Calculated properties

According to r²SCAN+rVV10, Hf(MeCp)2Me(OMe) adsorbed on amorphous SiO2 with 4.1 OH per nm² (coverage 0.69 per nm², intact) (remark: one small patch, and a learned potential made the glass; the surface is metastable, as it has a lower form) has a d_min(H···O) for O-H···O hydrogen bonds donated by the surface of 1.56 Å, a largest change in Hf-O bond length on adsorption of 0.078 Å, a largest change in Hf-C bond length on adsorption of 0.041 Å and a largest change in C-O bond length on adsorption of 0.032 Å.